First-principles data

| Formula | Symmetry | Case | Functional | Remark | Result |
|---|---|---|---|---|---|
| zircon (ZrSiO4) | - | interstitial aluminum (Al_i) diffusion, path: the lowest for long-range travel along one line, charge +3 | r2SCAN | not checked against measurements | lowest eigenvalue of the saddle-point elastic dipole tensor relative to the orientation-averaged ground state (positive for lattice expansion) 1.3 eV; intermediate principal component of the activation elastic dipole, saddle point minus orientation-averaged ground state (positive if it expands the crystal) 4.1 eV; maximum eigenvalue of the elastic dipole difference P_saddle − ⟨Pgs⟩, with ⟨ ⟩ the average over orientations (positive = expansive) 4.5 eV |
| nitrogen substituting for oxygen near the interface of amorphous SiO2 on amorphous InGaZnO4 | - | 1.3 Å into the amorphous InGaZnO4 from interface 1, at a site bonded to 1 Ga + 2 In | HSE06 | one site in one model; a metastable level; the glass itself may hold the carrier; includes a wider rearrangement of the stack; an unsure charge correction; this method missed its lab check | Et − Ev (+4/0), a-InGaZnO4 1.93 eV |
| AlN(10-10) surface with every topmost Al capped by one OH and every topmost N by one H | - | intact adsorbed SiH2Cl2, coverage 1.08 per nm² | r²SCAN on r²SCAN+rVV10 geometries | the surface is metastable, as it has a lower form | vacuum-level shift upon adsorption (vs. the adsorbate-free surface) 0.83 eV |
| gaseous La(OH)(OEt) | - | name: ethoxo(hydroxo)lanthanum | ωB97M-V//ωB97X-D3(BJ) | not checked against measurements | EA_ad 0.59 eV |
| Al(CH3)2Cl* → Al(CH3)Cl* + CH3* on the (110) face of RhAl, Al/Rh-terminated, with 11.9 F nm⁻² preadsorbed | - | 1.01 nm² cell | rev-vdW-DF2 | this method missed its lab check on clean surfaces' barriers; the layer has a lower arrangement that the search missed; the saddle has no imaginary mode on a rigid slab; the surface itself rearranges; the layer rearranges into a higher form than its reference, and a lower one may exist; may include a further rebuilding of the surface; any barrier to entering the layer is left out | ETS relative to the gas-phase reactant -1.67 eV |
| Se-substituted N dangling bond (three Ga back-bonds) near the SiO2/polar GaN interface | - | 1.0 Å into the GaN from interface 2, the N face, (000-1), of GaN against SiO2 | HSE06 | one site in one model; its depth differs with its charge | net magnetic moment (spin only) in charge state +2 0.00 μ_B; nearest-neighbor distance of the Se atom, to O, charge state +2 1.843 Å; IAO-based partial atomic charge on Se at total charge +2 0.51 e |
| Rh | Fm-3m | randomly placed W atoms on Rh sites, 12.0 per 100 lattice sites | PBEsol | - | Fermi-level DOS per atom 1.1 states/(eV atom) |
| the reaction Ta(CH3)3Cl2* → Ta(CH3)3Cl* + Cl* on Si-terminated TaSi2(10-12) precovered with 13.8 H per nm² | - | 1.53 nm² cell | r²SCAN+rVV10//rev-vdW-DF2 | the same calculation in rev-vdW-DF2 missed its lab check on clean surfaces' barriers; the surface itself rearranges | intrinsic activation energy of the surface step, from the adsorbed reactant 1.03 eV; ETS relative to the gas-phase reactant 0.41 eV |
| a free-standing (101) film of 6 cation layers cut from tetragonal (P42/nmc) Hf0.5Zr0.5O2 | - | indexed on a 3.6 × 3.6 × 5.2 Å cell, Hf and Zr in alternate planes, 1×2 cell, bare, doped with 2 La for Hf and 1 O vacancy per 90 Å² cell, dopants in the outermost cation layer at the face with the lower vacuum level before doping | r²SCAN on r²SCAN+rVV10 geometries | the same calculation in r2SCAN+rVV10 missed its lab check; the doped film is only metastable with the dopants in the middle | energy of segregation from the slab's innermost layers (negative when energetically favourable) -1.614 eV per La |
| titanium-doped HfO2 in the polar Pca2_1 phase, Ti on 12.5% of cation sites | - | clamped to the polar phase's (001) plane at -2% biaxial strain, in its own lowest orientation, one quasi-random Hf28Ti4O64 cell | r2SCAN | not checked against measurements | energy relative to the polar o-phase (Pca2_1) film -14.3 meV per formula unit |
| hafnon (HfSiO4) | - | interstitial cobalt (Co_i) diffusion, path: the lowest for long-range travel along one line, charge 0 | DD-r²SCAN | a rival form or path lies close; not checked against measurements | migration volume (positive if pressure raises the barrier) 0.7 Å3 |
| Si(111)-(2×2) with adatoms and rest atoms and 3.9 HBr nm⁻² adsorbed on the initially clean surface | - | 1.53 nm² cell | r²SCAN+rVV10 | a rebuilt layer, which a real surface needn't reach; from a provisional projection | mean Br-Si ICOHP for added bromine bonded to 1 Si -6.09 eV; ICOBI bond index of the Br–Si bonds, averaged over added Br with Si coordination number 1 0.90 |
| Si-N cleavage at SiF2-NH in the silicon nitride ring model SiF2NH(SiH2NH)3 by HF + H3O⁺ (aq) | - | 3 further explicit waters, etchant at 1 mol/L, its parts already together, associative path | LC-ωPBE-D3(BJ)/SMD//B3LYP-D4 | this method missed its lab check; the change with temperature is unreliable; another path, with a much lower barrier, may be taken instead; ωB97M-V's Si-N barriers are far below those from measured etch rates | per-bond log10 TST rate (rate in s⁻¹) for 1 M preassociated etchant at T = 80 °C 6.2 |
| amorphous In-Ga-Zn oxide (In:Ga:Zn = 3:1:1) | - | Ga atom (bonded to 4 O; 2.87 Å from the defect) at interstitial H (charge -1; as H on metal; nearest metals In at 1.7 Å, Ga at 2.4 Å, Ga at 2.9 Å, In at 2.9 Å and In at 3.2 Å) | LAK on r²SCAN geometries | such values missed their lab check; a learned potential made the glass; usually not the lowest form at this charge | quadrupole interaction constant C_Q of the ⁷¹Ga nucleus -12.0 MHz |
| BiSbTe3 | P2/m, No. 10 | Nb_Sb, an ordered alloy | DD-RSH-CAM | a charge may not be stable; this method missed its lab check | highest stable charge state 2 e; lowest stable defect charge state -1 e |
| a-Ga2O3 | - | O vacancy with one H 2.9 Å away (charge 0; as H on metal; the missing O was bonded to 3 Ga; the metals nearest to the vacant site are Ga at 1.4 Å, Ga at 1.8 Å, Ga at 2.6 Å, Ga at 3.4 Å and Ga at 3.5 Å) | HSE06 on r²SCAN geometries | not checked against measurements; a learned potential made the glass; this form is never the stable one in HSE06 | square root of the second central moment of the full EPR spectrum due to In, Ga and H hyperfine interactions 88.7 mT; standard deviation of the full EPR spectrum due to In, Ga and H hyperfine splittings excluding the largest-contributing nucleus 14.2 mT; spin participation ratio (as a fraction of a cell of about 180 atoms) 0.031 |